Relaxed structures from a DFT study of these cases:
- a 2-atom Ir cluster on α-cristobalite SiO2(101) with 2.4 OSiMe3 and 2.4 OH per nm²
- a single Ir adatom on α-cristobalite SiO2(101) with 2.4 OSiMe3 and 2.4 OH per nm²
- a 3-atom Ir cluster on α-cristobalite SiO2(101) with 2.4 OSiMe3 and 2.4 OH per nm²
- a 4-atom Ir cluster on α-cristobalite SiO2(101) with 2.4 OSiMe3 and 2.4 OH per nm²
- a 5-atom Ir cluster on α-cristobalite SiO2(101) with 2.4 OSiMe3 and 2.4 OH per nm²
- a 6-atom Ir cluster on α-cristobalite SiO2(101) with 2.4 OSiMe3 and 2.4 OH per nm²

They can include metastable forms and reference structures, such as a clean host or a free molecule. Learned potentials proposed many of the starting structures, and made any amorphous part.

A slab (C12H48Ir3O64Si36, net moment 3 μB), relaxed in r2SCAN+rVV10 with the first 40 atoms held:
163
Lattice="12.8567 0 0 -2.0524 12.6918 0 0 0 30.6" pbc="T T F"
H 7.08 2.814 2
H 3.353 5.987 2
H -0.375 9.16 2
H 8.755 12.333 2
H 1.73 0.184 2.474
H 10.859 3.357 2.474
H 7.132 6.53 2.474
H 3.405 9.703 2.474
O 5.86 1.102 3.332
O 2.133 4.275 3.332
O 11.262 7.448 3.332
O 7.535 10.621 3.332
Si 6.589 2.542 3.355
Si 2.862 5.715 3.355
Si -0.866 8.888 3.355
Si 8.264 12.061 3.355
Si 2.254 0.294 3.843
O 9.266 0.518 3.774
Si 11.383 3.467 3.843
O 5.539 3.691 3.774
Si 7.656 6.64 3.843
O 1.812 6.864 3.774
Si 3.929 9.813 3.843
O 10.942 10.037 3.774
O 0 2.816 3.898
O 9.129 5.989 3.898
O 5.402 9.162 3.898
O 1.675 12.335 3.898
Si 5.232 0.017 4.345
O 2.383 1.84 4.29
Si 1.505 3.19 4.345
O 11.512 5.013 4.29
Si 10.634 6.363 4.345
O 7.785 8.186 4.29
Si 6.907 9.536 4.345
O 4.058 11.358 4.29
O 7.806 2.577 4.414
O 4.078 5.75 4.414
O 0.351 8.923 4.414
O 9.48 12.096 4.414
Si 5.368 4.89 4.844
Si 1.654 8.072 4.825
Si 10.774 11.231 4.843
Si 9.111 1.718 4.852
O 10.407 2.682 4.862
O 6.679 5.839 4.867
O 2.954 9.025 4.864
O -0.78 12.19 4.867
O 5.288 0.652 5.834
O 1.488 3.825 5.841
O 6.932 10.173 5.83
O 10.696 6.974 5.85
O 9.013 1.092 6.337
O 5.076 4.304 6.317
O 1.468 7.456 6.295
O 10.556 10.569 6.3
O 1.875 11.603 7.201
Si 4.698 0.327 7.3
O 9.36 5.272 7.285
Si 10.134 6.679 7.34
O 5.71 8.413 7.308
Si 6.416 9.867 7.329
O 0.276 2.108 7.383
Si 1.011 3.55 7.357
O 7.245 3.736 7.635
O 3.657 1.478 7.74
Si 2.124 7.655 7.749
Si 5.784 4.394 7.766
O 3.577 6.972 7.841
O 9.112 7.849 7.776
O -0.182 10.049 7.831
Si -1.653 10.713 7.772
O 5.362 11.002 7.786
Si 9.545 1.309 7.854
O -0.015 4.671 7.899
O 11.023 0.66 8.086
O -1.477 12.286 8.089
O 9.639 2.868 8.212
O 5.935 5.935 8.242
O 2.282 9.209 8.152
Si 1.314 10.5 8.242
Si 12.585 0.934 8.332
Si 8.682 4.168 8.259
Si 5.089 7.309 8.311
O 5.869 0.297 8.415
O 2.273 3.584 8.36
O 7.654 9.929 8.361
O 11.324 6.68 8.452
O 8.495 0.538 8.8
Si 3.531 2.68 8.814
O 4.872 3.581 8.832
O 1.108 6.932 8.756
Si 8.921 9.049 8.842
O 10.243 9.992 8.85
Si 5.182 12.223 8.831
Si -0.161 5.944 8.882
O 8.419 4.765 9.728
O 1.253 11.093 9.748
O 5.1 7.902 9.823
O 0.05 1.311 9.922
H 0.975 1.491 10.159
H 2.075 11.222 10.229
O 3.196 2.097 10.282
H 3.072 6.028 10.276
O 8.624 8.509 10.32
O 5.023 11.713 10.352
H 8.934 4.34 10.479
O -0.125 5.623 10.484
H 5.63 7.424 10.467
H 8.017 12.359 10.612
H 10.176 6.115 10.835
H 1.875 8.507 11.001
H 0.123 8.554 10.999
H 7.987 10.623 10.982
H 2.619 4.517 11.064
H 6.985 6.07 11.105
Ir 11.374 2.079 11.229
C 2.668 5.598 11.192
H 6.051 2.873 11.324
C 7.737 11.611 11.36
C 0.989 8.143 11.524
H 2.998 12.582 11.489
Ir 10.941 4.376 11.569
Si 0.986 6.274 11.597
H 7.901 1.523 11.667
H 11.123 7.344 11.745
Si 5.933 11.792 11.742
Si 3.783 1.99 11.843
H 4.955 4.163 11.787
C 10.231 6.718 11.777
Si 8.683 7.743 11.775
C 5.242 3.135 12.01
H 3.364 5.815 12.007
C 7.184 6.662 12.003
H 1.331 12.257 12.031
C 4.251 0.217 12.159
Ir 9.341 2.754 12.265
H 6.301 7.234 12.306
H 8.332 11.807 12.255
H 5.362 9.482 12.354
C 7.779 0.792 12.524
H 0.994 8.568 12.532
H 1.445 2.003 12.71
H 10.229 6.071 12.682
H 7.38 5.94 12.801
C 5.244 10.455 12.836
H 6.821 0.992 13
C 2.403 2.443 13.007
H 5.643 3.113 13.028
H 9.656 9.653 13.017
H 4.174 10.613 12.997
H 2.253 3.52 13.08
H 4.608 0.095 13.185
C 8.816 8.971 13.164
H 8.591 0.918 13.269
H 0.188 4.661 13.334
C 0.472 5.717 13.298
H 7.913 9.569 13.287
H -0.365 6.298 13.689
H 5.729 10.422 13.813
H 2.631 2.075 14.011
H 1.318 5.868 13.977
H 8.986 8.427 14.098

A slab (C12H48Ir3O64Si36, net moment 1 μB), relaxed in r2SCAN+rVV10 with the first 40 atoms held:
163
Lattice="12.8567 0 0 -2.0524 12.6918 0 0 0 30.6" pbc="T T F"
H 7.08 2.814 2
H 3.353 5.987 2
H -0.375 9.16 2
H 8.755 12.333 2
H 1.73 0.184 2.474
H 10.859 3.357 2.474
H 7.132 6.53 2.474
H 3.405 9.703 2.474
O 5.86 1.102 3.332
O 2.133 4.275 3.332
O 11.262 7.448 3.332
O 7.535 10.621 3.332
Si 6.589 2.542 3.355
Si 2.862 5.715 3.355
Si -0.866 8.888 3.355
Si 8.264 12.061 3.355
Si 2.254 0.294 3.843
O 9.266 0.518 3.774
Si 11.383 3.467 3.843
O 5.539 3.691 3.774
Si 7.656 6.64 3.843
O 1.812 6.864 3.774
Si 3.929 9.813 3.843
O 10.942 10.037 3.774
O 0 2.816 3.898
O 9.129 5.989 3.898
O 5.402 9.162 3.898
O 1.675 12.335 3.898
Si 5.232 0.017 4.345
O 2.383 1.84 4.29
Si 1.505 3.19 4.345
O 11.512 5.013 4.29
Si 10.634 6.363 4.345
O 7.785 8.186 4.29
Si 6.907 9.536 4.345
O 4.058 11.358 4.29
O 7.806 2.577 4.414
O 4.078 5.75 4.414
O 0.351 8.923 4.414
O 9.48 12.096 4.414
Si 9.105 1.723 4.827
Si 1.645 8.068 4.838
O 10.41 2.672 4.866
Si 5.377 4.892 4.852
O 6.682 5.845 4.865
O 2.956 9.013 4.868
Si 10.777 11.234 4.856
O -0.773 12.188 4.866
O 5.3 0.61 5.847
O 1.57 3.8 5.841
O 10.678 7 5.832
O 6.905 10.163 5.849
O 8.871 1.105 6.287
O 5.195 4.31 6.35
O 1.383 7.485 6.316
O 10.574 10.64 6.345
O 0.44 1.901 7.244
O 9.529 5.108 7.194
O 5.771 8.274 7.226
Si 4.803 0.218 7.331
Si 1.086 3.381 7.323
Si 10.193 6.582 7.313
Si 6.439 9.744 7.342
O 2.035 11.458 7.271
O 11.075 0.567 7.67
Si 9.582 1.162 7.728
O 3.547 6.922 7.684
O 3.728 1.321 7.808
O -0.038 4.432 7.813
Si 5.802 4.393 7.847
Si 2.058 7.53 7.776
O -0.16 10.08 7.827
Si -1.659 10.681 7.84
O 7.32 3.836 7.871
O 9.097 7.631 7.855
O 5.336 10.753 7.972
O 9.674 2.697 8.236
Si 12.539 0.902 8.271
Si 8.863 4.088 8.252
O 11.432 6.579 8.345
Si 5.01 7.288 8.259
Si 1.342 10.431 8.319
O 6.034 0.236 8.381
O 2.309 3.437 8.374
O 5.847 5.916 8.392
O 2.173 9.041 8.354
O 7.692 9.767 8.358
O -1.558 12.204 8.387
O 8.689 0.244 8.686
O 4.894 3.488 8.824
Si -0.151 5.698 8.815
O 1.172 6.626 8.768
O 10.273 9.798 8.828
Si 3.575 2.548 8.854
Si 8.941 8.879 8.876
Si 5.277 12.098 8.884
H 7.22 2.399 9.728
O 8.95 4.757 9.749
O 4.927 7.967 9.736
O 12.48 1.525 9.764
H 4.395 8.767 9.806
O 1.403 11.025 9.826
H 12.087 2.391 9.916
H 1.153 11.942 9.977
O 3.345 1.928 10.307
H 9.785 4.694 10.263
O -0.352 5.155 10.313
O 8.676 8.364 10.371
H 7.039 5.899 10.526
O 5.179 11.785 10.47
H 8.116 11.614 10.705
C 7.242 2.348 10.819
H -0.039 8.213 10.853
H 10.462 0.532 11.228
H 6.294 1.956 11.204
H 11.144 7.758 11.168
H 2.258 6.527 11.293
C 6.862 6.354 11.5
H 6.115 9.626 11.475
Ir 8.994 1.832 11.599
H 5.79 6.54 11.569
C -0.696 7.694 11.557
C 7.879 12.263 11.552
H 10.672 2.812 11.65
Si 7.876 7.915 11.745
Si 6.006 12.49 11.749
Ir 7.857 4.014 11.776
Si -0.103 5.939 11.776
H 0.918 3.03 11.858
H 0.737 1.292 11.999
Si 3.13 1.901 11.952
H 4.291 4.096 12.069
H 2.156 4.977 12.136
C 1.737 5.982 12.084
H 2.571 12.613 12.077
C 1.33 2.142 12.34
C 6.703 9.232 12.304
H 0.886 12.131 12.274
H 7.07 5.683 12.394
C 3.669 0.213 12.524
H -0.66 8.247 12.499
H 8.394 11.941 12.456
C 4.185 3.229 12.726
Ir 10.184 3.96 12.661
H 9.747 6.732 12.827
H 7.225 10.053 12.792
H 5.192 2.868 12.939
H 1.953 6.475 13.036
H 6.008 8.803 13.03
H 7.264 3.54 13.12
C 11.873 4.991 13.108
C 9.119 7.591 13.083
H 4.601 11.013 13.177
H 9.772 8.445 13.269
C 5.146 11.949 13.302
H 1.189 2.247 13.419
H 6.495 0.033 13.608
H 3.794 0.2 13.61
H -0.308 4.26 13.575
H 3.751 3.575 13.667
H 11.546 5.684 13.906
H 8.592 7.352 14.011
H 5.874 11.837 14.107

A slab (C12H48Ir3O64Si36, net moment 3 μB), relaxed in PBEsol with the first 40 atoms held:
163
Lattice="12.8567 0 0 -2.0524 12.6918 0 0 0 30.6" pbc="T T F"
H 7.08 2.814 2
H 3.353 5.987 2
H -0.375 9.16 2
H 8.755 12.333 2
H 1.73 0.184 2.474
H 10.859 3.357 2.474
H 7.132 6.53 2.474
H 3.405 9.703 2.474
O 5.86 1.102 3.332
O 2.133 4.275 3.332
O 11.262 7.448 3.332
O 7.535 10.621 3.332
Si 6.589 2.542 3.355
Si 2.862 5.715 3.355
Si -0.866 8.888 3.355
Si 8.264 12.061 3.355
Si 2.254 0.294 3.843
O 9.266 0.518 3.774
Si 11.383 3.467 3.843
O 5.539 3.691 3.774
Si 7.656 6.64 3.843
O 1.812 6.864 3.774
Si 3.929 9.813 3.843
O 10.942 10.037 3.774
O 0 2.816 3.898
O 9.129 5.989 3.898
O 5.402 9.162 3.898
O 1.675 12.335 3.898
Si 5.232 0.017 4.345
O 2.383 1.84 4.29
Si 1.505 3.19 4.345
O 11.512 5.013 4.29
Si 10.634 6.363 4.345
O 7.785 8.186 4.29
Si 6.907 9.536 4.345
O 4.058 11.358 4.29
O 7.806 2.577 4.414
O 4.078 5.75 4.414
O 0.351 8.923 4.414
O 9.48 12.096 4.414
Si 1.657 8.07 4.839
Si 9.116 1.717 4.864
O 10.413 2.686 4.879
Si 5.371 4.889 4.857
O 6.684 5.841 4.883
O 2.96 9.028 4.882
Si 10.778 11.232 4.854
O -0.773 12.194 4.883
O 5.3 0.653 5.844
O 1.495 3.837 5.845
O 6.936 10.171 5.843
O 10.7 6.969 5.862
O 5.083 4.3 6.338
O 1.473 7.463 6.323
O 10.568 10.586 6.327
O 9.031 1.097 6.361
O 1.902 11.613 7.246
Si 4.735 0.336 7.329
O 0.304 2.133 7.42
Si 1.044 3.577 7.378
O 9.375 5.291 7.361
Si 10.166 6.692 7.373
O 5.748 8.414 7.364
Si 6.45 9.873 7.361
O 7.274 3.726 7.647
O 3.688 1.486 7.781
Si 5.811 4.393 7.787
Si 2.153 7.671 7.776
O 9.15 7.876 7.811
Si -1.622 10.739 7.799
O 5.39 11.005 7.837
Si 9.58 1.323 7.881
O 0.022 4.701 7.936
O 3.606 6.972 7.86
O -0.156 10.051 7.853
O 11.06 0.669 8.122
O -1.429 12.314 8.131
O 2.324 9.227 8.186
O 9.681 2.883 8.251
Si 8.694 4.17 8.322
O 5.978 5.935 8.265
Si 1.337 10.51 8.292
Si 12.623 0.961 8.384
O 2.321 3.623 8.37
Si 5.114 7.304 8.361
O 7.697 9.957 8.391
O 5.91 0.313 8.452
O 11.367 6.716 8.479
O 8.541 0.551 8.847
O 1.154 6.962 8.822
Si 3.56 2.697 8.852
O 4.916 3.585 8.884
Si -0.122 5.973 8.933
Si 8.964 9.075 8.885
O 10.285 10.027 8.899
Si 5.224 12.234 8.884
O 8.384 4.713 9.81
O 1.25 11.076 9.814
O 5.098 7.85 9.896
O 0.121 1.342 9.98
H 1.064 1.548 10.187
O 3.175 2.131 10.328
H 2.068 11.347 10.265
H 3.113 6.109 10.437
O 8.672 8.55 10.378
O 5.067 11.752 10.424
O -0.11 5.663 10.544
H 5.73 7.425 10.504
H 8.969 4.315 10.553
H 8.113 12.446 10.697
H 10.144 6.075 10.829
H 8.046 10.673 11.002
H 1.795 8.553 11.087
H 2.641 4.548 11.162
H 7.033 6.11 11.192
Ir 11.477 2.141 11.25
C 2.678 5.635 11.328
H 0.04 8.588 11.297
C 7.811 11.662 11.415
H 6.044 2.944 11.45
H 3.056 12.646 11.481
H 8.076 1.614 11.588
Ir 10.951 4.422 11.584
Si 0.982 6.287 11.708
C 0.97 8.157 11.699
C 10.251 6.668 11.799
H 11.169 7.272 11.771
Si 8.749 7.769 11.836
Si 6.014 11.88 11.802
Si 3.768 2.008 11.902
H 4.901 4.215 11.923
C 5.202 3.176 12.121
C 7.206 6.753 12.074
H 1.402 12.242 12.08
C 4.305 0.244 12.179
H 3.349 5.832 12.181
Ir 9.418 2.733 12.301
H 6.328 7.382 12.304
H 8.411 11.821 12.327
C 7.904 0.924 12.512
H 5.392 9.604 12.522
H 1.383 2.057 12.693
H 10.212 5.988 12.705
H 1.094 8.535 12.727
H 7.337 6.068 12.928
H 6.935 1.18 12.963
H 9.84 9.651 13.035
C 5.338 10.605 12.98
C 2.365 2.41 13.061
H 4.707 0.136 13.201
H 5.57 3.126 13.16
H 2.269 3.493 13.232
C 8.971 9 13.216
H 4.282 10.806 13.219
H 8.725 1.034 13.284
H 0.124 4.604 13.355
C 0.43 5.666 13.378
H 8.087 9.64 13.353
H -0.409 6.247 13.789
H 5.905 10.588 13.925
H 2.54 1.932 14.039
H 1.278 5.771 14.08
H 9.146 8.453 14.158

A slab (C12H48Ir3O64Si36, net moment 3 μB), relaxed in rev-vdW-DF2 with the first 40 atoms held:
163
Lattice="12.8567 0 0 -2.0524 12.6918 0 0 0 30.6" pbc="T T F"
H 7.08 2.814 2
H 3.353 5.987 2
H -0.375 9.16 2
H 8.755 12.333 2
H 1.73 0.184 2.474
H 10.859 3.357 2.474
H 7.132 6.53 2.474
H 3.405 9.703 2.474
O 5.86 1.102 3.332
O 2.133 4.275 3.332
O 11.262 7.448 3.332
O 7.535 10.621 3.332
Si 6.589 2.542 3.355
Si 2.862 5.715 3.355
Si -0.866 8.888 3.355
Si 8.264 12.061 3.355
Si 2.254 0.294 3.843
O 9.266 0.518 3.774
Si 11.383 3.467 3.843
O 5.539 3.691 3.774
Si 7.656 6.64 3.843
O 1.812 6.864 3.774
Si 3.929 9.813 3.843
O 10.942 10.037 3.774
O 0 2.816 3.898
O 9.129 5.989 3.898
O 5.402 9.162 3.898
O 1.675 12.335 3.898
Si 5.232 0.017 4.345
O 2.383 1.84 4.29
Si 1.505 3.19 4.345
O 11.512 5.013 4.29
Si 10.634 6.363 4.345
O 7.785 8.186 4.29
Si 6.907 9.536 4.345
O 4.058 11.358 4.29
O 7.806 2.577 4.414
O 4.078 5.75 4.414
O 0.351 8.923 4.414
O 9.48 12.096 4.414
Si 1.655 8.068 4.842
Si 9.113 1.713 4.87
O 10.415 2.683 4.889
Si 5.37 4.886 4.864
O 6.686 5.84 4.893
O 2.962 9.026 4.891
Si 10.775 11.227 4.862
O -0.772 12.191 4.893
O 5.289 0.665 5.843
O 6.933 10.184 5.841
O 1.485 3.836 5.851
O 10.698 6.976 5.865
O 5.07 4.287 6.343
O 1.458 7.439 6.317
O 10.546 10.558 6.326
O 9.009 1.072 6.36
O 1.878 11.591 7.204
Si 4.691 0.33 7.314
O 9.361 5.259 7.315
O 5.724 8.398 7.322
Si 6.417 9.87 7.349
O 0.276 2.099 7.399
Si 1.005 3.556 7.377
Si 10.134 6.678 7.365
O 7.256 3.69 7.662
O 3.626 1.473 7.76
Si 5.792 4.368 7.799
Si 2.139 7.639 7.772
O 9.091 7.846 7.8
O -0.17 10.006 7.846
Si -1.642 10.694 7.803
O 5.339 10.995 7.816
Si 9.558 1.285 7.885
O -0.039 4.672 7.93
O 3.593 6.931 7.855
O 11.037 0.614 8.119
O -1.437 12.273 8.126
O 9.68 2.852 8.248
O 2.324 9.2 8.176
Si 8.694 4.144 8.301
O 5.97 5.916 8.279
Si 5.106 7.291 8.339
Si 1.328 10.485 8.263
O 5.86 0.318 8.449
Si 12.604 0.92 8.37
O 2.27 3.61 8.392
O 7.655 9.95 8.397
O 11.319 6.701 8.499
O 1.124 6.931 8.807
O 8.502 0.528 8.851
Si 3.515 2.673 8.854
O 4.878 3.56 8.883
Si -0.161 5.949 8.932
Si 8.915 9.044 8.886
O 10.256 9.979 8.903
Si 5.17 12.221 8.876
O 8.417 4.726 9.786
O 1.256 11.084 9.778
O 5.102 7.894 9.86
O 0.084 1.308 9.968
H 1.025 1.492 10.193
O 3.146 2.087 10.328
H 2.087 11.222 10.26
H 3.107 6.073 10.363
O 8.599 8.502 10.372
O 4.988 11.717 10.408
H 8.955 4.303 10.536
O -0.119 5.636 10.549
H 5.654 7.421 10.505
H 8.001 12.347 10.673
H 10.164 6.093 10.879
H 1.872 8.556 11.04
H 7.962 10.593 11.02
H 2.629 4.541 11.127
H 0.105 8.602 11.093
H 6.996 6.031 11.239
Ir 11.422 2.06 11.304
C 2.688 5.627 11.273
H 6.036 2.832 11.366
C 7.719 11.584 11.415
Ir 10.961 4.366 11.638
C 0.995 8.187 11.591
H 2.95 12.545 11.561
Si 0.999 6.31 11.671
H 7.901 1.521 11.781
H 4.955 4.149 11.844
C 10.242 6.71 11.819
H 11.134 7.346 11.755
Si 8.693 7.747 11.847
Si 5.912 11.769 11.81
Si 3.746 1.977 11.905
C 5.228 3.107 12.061
H 3.381 5.83 12.106
C 7.182 6.676 12.113
H 1.263 12.234 12.095
C 4.194 0.191 12.227
H 8.324 11.768 12.317
Ir 9.38 2.722 12.38
H 6.29 7.27 12.371
H 5.273 9.445 12.363
C 7.783 0.765 12.628
H 1.031 8.609 12.609
H 10.266 6.072 12.741
H 1.391 2.058 12.775
C 5.203 10.412 12.884
H 7.365 5.997 12.962
H 6.828 0.965 13.128
C 2.375 2.454 13.082
H 5.633 3.072 13.085
H 9.715 9.674 13.052
H 4.138 10.601 13.091
H 2.268 3.541 13.187
C 8.879 8.983 13.237
H 4.545 0.073 13.265
H 8.613 0.867 13.37
H 0.204 4.707 13.444
C 0.486 5.77 13.389
H 7.974 9.579 13.409
H -0.355 6.362 13.778
H 5.725 10.331 13.85
H 2.594 2.046 14.082
H 1.344 5.938 14.065
H 9.099 8.428 14.164

A slab (C12H48Ir4O64Si36), relaxed in r2SCAN+rVV10 with the first 40 atoms held:
164
Lattice="12.8567 0 0 -2.0524 12.6918 0 0 0 30.6" pbc="T T F"
H 7.08 2.814 2
H 3.353 5.987 2
H -0.375 9.16 2
H 8.755 12.333 2
H 1.73 0.184 2.474
H 10.859 3.357 2.474
H 7.132 6.53 2.474
H 3.405 9.703 2.474
O 5.86 1.102 3.332
O 2.133 4.275 3.332
O 11.262 7.448 3.332
O 7.535 10.621 3.332
Si 6.589 2.542 3.355
Si 2.862 5.715 3.355
Si -0.866 8.888 3.355
Si 8.264 12.061 3.355
Si 2.254 0.294 3.843
O 9.266 0.518 3.774
Si 11.383 3.467 3.843
O 5.539 3.691 3.774
Si 7.656 6.64 3.843
O 1.812 6.864 3.774
Si 3.929 9.813 3.843
O 10.942 10.037 3.774
O 0 2.816 3.898
O 9.129 5.989 3.898
O 5.402 9.162 3.898
O 1.675 12.335 3.898
Si 5.232 0.017 4.345
O 2.383 1.84 4.29
Si 1.505 3.19 4.345
O 11.512 5.013 4.29
Si 10.634 6.363 4.345
O 7.785 8.186 4.29
Si 6.907 9.536 4.345
O 4.058 11.358 4.29
O 7.806 2.577 4.414
O 4.078 5.75 4.414
O 0.351 8.923 4.414
O 9.48 12.096 4.414
Si 9.108 1.726 4.835
Si 5.368 4.887 4.849
Si 1.654 8.071 4.821
Si 10.778 11.232 4.847
O 10.41 2.677 4.867
O 6.68 5.837 4.867
O 2.956 9.024 4.864
O -0.775 12.187 4.866
O 5.269 0.657 5.833
O 1.53 3.867 5.822
O 6.925 10.159 5.841
O 10.685 6.914 5.877
O 8.936 1.128 6.323
O 5.107 4.273 6.318
O 1.456 7.444 6.281
O 10.584 10.59 6.317
O 0.419 1.942 7.084
O 2.048 11.454 7.169
Si 4.777 0.224 7.309
Si 1.081 3.41 7.31
O 9.496 5.085 7.336
O 5.856 8.25 7.26
Si 6.484 9.737 7.34
Si 10.214 6.534 7.382
O 7.286 3.672 7.636
O 3.647 6.909 7.719
Si 2.166 7.542 7.717
Si 9.568 1.164 7.797
Si 5.798 4.29 7.778
O -0.115 10.054 7.8
Si -1.605 10.678 7.789
O 11.091 0.64 7.859
O 3.693 1.261 7.889
O 9.161 7.645 7.894
O 5.374 10.762 7.911
O 0.008 4.44 7.957
Si 12.655 0.945 8.202
O 2.286 9.07 8.214
Si 1.397 10.417 8.229
O -1.49 12.222 8.231
O 6.026 0.222 8.334
O 2.349 3.432 8.304
Si 8.695 4.078 8.317
O 5.935 5.812 8.316
Si 5.137 7.214 8.271
O 7.76 9.807 8.323
O 9.583 2.687 8.405
O 11.438 6.535 8.45
O 1.223 6.696 8.691
O 8.654 0.256 8.751
O 4.921 3.417 8.816
O 10.341 9.839 8.823
Si 3.559 2.536 8.877
Si -0.071 5.755 8.896
Si 9.003 8.929 8.864
Si 5.247 12.07 8.852
O 0.076 1.759 9.561
O 1.381 11.063 9.717
O 8.412 4.713 9.766
O 5.113 7.884 9.752
H 3.157 5.881 10.077
H 2.217 11.113 10.19
O 3.263 2.087 10.389
Ir 10.638 2.424 10.43
O 8.702 8.494 10.377
O 5.01 11.715 10.405
H 12.51 1.633 10.488
H 8.956 4.329 10.512
O 0.001 5.537 10.517
H 5.463 7.344 10.466
H 0.288 8.453 10.824
H 10.205 6.003 10.879
H 2.039 8.454 10.902
H 8.046 12.458 10.871
H 2.829 4.453 11.045
H 7.899 10.69 11.019
C 2.846 5.542 11.063
H 7.033 6.077 11.116
C 1.14 8.086 11.401
Si 1.179 6.218 11.534
C 7.677 11.642 11.5
H 7.566 1.61 11.74
Ir 10.993 4.466 11.749
H 11.197 7.293 11.679
H 3.603 5.85 11.79
C 10.314 6.663 11.804
Si 8.754 7.705 11.814
Si 5.868 11.865 11.825
H 2.826 12.666 11.798
H 1.217 11.932 11.946
Si 3.144 1.715 11.982
C 7.245 6.641 12.028
H 0.909 0.691 12.134
H 0.819 2.576 12.218
C 3.909 0.048 12.3
H 6.381 7.245 12.326
H 1.093 8.548 12.391
H 8.238 11.708 12.435
Ir 9.377 2.737 12.496
H 4.958 3.315 12.507
H 5.312 9.567 12.5
C 7.675 0.885 12.567
C 1.339 1.603 12.558
Ir 11.827 2.298 12.552
H 7.414 5.904 12.819
H 10.308 6.105 12.78
C 5.171 10.555 12.948
C 4.043 2.988 13.008
H 9.73 9.611 13.064
H 4.099 10.699 13.101
H 8.63 1.072 13.175
H 3.441 3.873 13.214
C 8.902 8.915 13.216
H 6.835 0.988 13.257
C 0.813 5.739 13.295
H 7.99 9.5 13.344
H 0.7 4.661 13.426
H 2.024 12.601 13.371
H 1.372 1.533 13.651
H -0.094 6.208 13.684
H 1.649 6.088 13.914
H 5.654 10.56 13.928
H 4.326 2.549 13.968
H 9.082 8.371 14.147

A slab (C12H48Ir4O64Si36), relaxed in r2SCAN+rVV10 with the first 40 atoms held:
164
Lattice="12.8567 0 0 -2.0524 12.6918 0 0 0 30.6" pbc="T T F"
H 7.08 2.814 2
H 3.353 5.987 2
H -0.375 9.16 2
H 8.755 12.333 2
H 1.73 0.184 2.474
H 10.859 3.357 2.474
H 7.132 6.53 2.474
H 3.405 9.703 2.474
O 5.86 1.102 3.332
O 2.133 4.275 3.332
O 11.262 7.448 3.332
O 7.535 10.621 3.332
Si 6.589 2.542 3.355
Si 2.862 5.715 3.355
Si -0.866 8.888 3.355
Si 8.264 12.061 3.355
Si 2.254 0.294 3.843
O 9.266 0.518 3.774
Si 11.383 3.467 3.843
O 5.539 3.691 3.774
Si 7.656 6.64 3.843
O 1.812 6.864 3.774
Si 3.929 9.813 3.843
O 10.942 10.037 3.774
O 0 2.816 3.898
O 9.129 5.989 3.898
O 5.402 9.162 3.898
O 1.675 12.335 3.898
Si 5.232 0.017 4.345
O 2.383 1.84 4.29
Si 1.505 3.19 4.345
O 11.512 5.013 4.29
Si 10.634 6.363 4.345
O 7.785 8.186 4.29
Si 6.907 9.536 4.345
O 4.058 11.358 4.29
O 7.806 2.577 4.414
O 4.078 5.75 4.414
O 0.351 8.923 4.414
O 9.48 12.096 4.414
Si 9.109 1.727 4.831
Si 1.644 8.068 4.837
Si 10.774 11.235 4.843
O 10.414 2.673 4.863
Si 5.374 4.89 4.857
O 6.68 5.844 4.865
O 2.955 9.013 4.869
O -0.772 12.183 4.867
O 1.563 3.816 5.836
O 10.703 7 5.828
O 5.287 0.589 5.863
O 6.931 10.136 5.86
O 8.916 1.134 6.309
O 1.37 7.485 6.314
O 10.528 10.623 6.315
O 5.171 4.315 6.354
O 9.44 5.117 7.091
O 0.456 1.869 7.165
Si 1.078 3.353 7.304
Si 10.154 6.556 7.28
O 5.754 8.281 7.261
O 2.062 11.418 7.293
Si 4.801 0.194 7.353
Si 6.466 9.732 7.358
O 3.524 6.899 7.677
O -0.163 10.035 7.703
O 11.075 0.63 7.781
Si 9.591 1.258 7.766
O -0.067 4.372 7.826
Si 2.034 7.5 7.777
O 9.099 7.656 7.793
Si -1.652 10.659 7.778
O 3.713 1.273 7.855
O 7.275 3.773 7.862
Si 5.779 4.375 7.857
O 5.399 10.804 7.945
Si 8.8 4.159 8.239
Si 12.598 0.897 8.251
O 9.659 2.785 8.282
O 11.377 6.514 8.341
Si 4.984 7.273 8.272
Si 1.303 10.388 8.286
O -1.514 12.182 8.304
O 6.025 0.218 8.415
O 2.297 3.411 8.358
O 5.815 5.898 8.414
O 2.137 9.003 8.389
O 7.702 9.741 8.402
O 8.669 0.368 8.725
O 1.12 6.59 8.747
O 4.871 3.466 8.835
Si -0.199 5.655 8.791
O 10.305 9.8 8.804
Si 3.554 2.528 8.872
Si 8.984 8.86 8.86
Si 5.315 12.133 8.87
O 8.938 5.053 9.568
O -0.126 1.519 9.73
O 4.837 7.962 9.735
H 4.36 8.797 9.761
O 1.22 10.991 9.795
H 0.795 11.851 9.884
H 12.124 2.192 10.081
O 3.29 1.981 10.346
O -0.357 5.16 10.337
O 8.82 8.326 10.357
H 8.261 11.913 10.416
H 8.703 4.781 10.487
O 5.294 11.769 10.451
H 2.604 5.339 11.124
H 2.245 7.064 11.124
H 10.711 0.62 11.318
H 6.409 6.567 11.308
C 8.105 12.339 11.411
H 6.591 2.447 11.51
H -0.286 8.156 11.531
H 11.787 2.481 11.686
C 2.07 6.129 11.658
H 11.088 7.421 11.71
Si 6.201 12.347 11.715
H 5.521 0.52 11.774
Si 0.255 5.748 11.789
H 6.151 8.232 11.797
H 2.223 11.97 11.808
H -0.675 12.684 11.789
Si 3.29 1.565 11.944
Ir 10.93 3.794 11.867
Si 8.536 7.718 11.86
Ir 9.126 1.713 12.041
C 6.732 7.333 12.011
C -0.7 7.331 12.126
C 4.568 0.243 12.224
H 0.814 1.597 12.209
H 8.633 11.775 12.177
C 7.293 2.427 12.349
C 1.617 0.879 12.382
H 7.043 4.685 12.363
H 4.582 3.581 12.595
Ir 8.475 4.069 12.571
H 2.517 6.219 12.651
Ir 10.039 6.198 12.695
H 9.899 9.611 12.785
H 5.782 10.225 12.904
C 3.686 3.073 12.961
H 2.864 3.79 12.951
C -0.265 4.409 12.957
H 6.501 6.993 13.023
H 10.469 2.909 13.098
H 0.461 3.606 13.103
C 8.987 9.089 13.084
H 8.166 9.812 13.105
H -0.672 7.661 13.169
C 5.704 11.286 13.155
H 4.728 0.116 13.299
H 6.793 2.104 13.27
H 1.598 0.59 13.437
H 4.664 11.485 13.421
H -0.544 4.781 13.95
H 3.867 2.792 14.002
C 8.861 5.356 14.048
H 6.33 11.496 14.023
H 9.12 8.721 14.104
H 8.005 5.905 14.45
H 9.472 4.925 14.855
